ZnTeMoO6, sheet
functional: PBE0@PBE
ionization energy: 9.1 eV

Bi2AlSbTe6, sheet
functional: PBE
remark: doubtful
ionization energy: 4.8 eV

ScCl3, sheet, on the lattice of FeCl3
functional: LDA
ionization energy: 7.8 eV

WS2, sheet, in-plane ε_xx = ε_yy = +1.5%
functional: SCAN
ionization energy: 5.8 eV

HfSSe, sheet
functional: HSE06
remark: doubtful
ionization energy: 6.2 eV

BiSc3Se3Te3, sheet
functional: PBEsol
remark: doubtful
ionization energy: 5.9 eV

ZrSSe, sheet
functional: PBE
remark: doubtful
ionization energy: 6.5 eV

TiSSe, sheet, constrained to the SnSSe lattice
functional: PBE
ionization energy: 5.9 eV

ZrSeTe, sheet, in-plane ε_xx = ε_yy = +1%
functional: MS2
ionization energy: 4.9 eV

BiGaSeTe2, sheet
functional: PBE0@PBE
ionization energy: 6.2 eV

PtSe2, sheet, in-plane uniaxial ε = -0.5%, ⊥ shortest lattice translation
functional: PBEsol
ionization energy: 5.7 eV

SnGeSb4Te8, sheet, +4% biaxial strain in its plane
functional: PBEsol
ionization energy: 4.9 eV

AgBr, sheet
functional: vdW-DF
ionization energy: 6.7 eV

In3AlGa2Se6, sheet, in-plane ε_xx = ε_yy = +1.2%
functional: PBEsol
remark: doubtful
ionization energy: 6.1 eV

ordered In0.5Ga0.5Te, sheet
functional: r2SCAN+D4
remark: doubtful
ionization energy: 5.7 eV

ScSbSe2Te, sheet
functional: LDA
ionization energy: 5.8 eV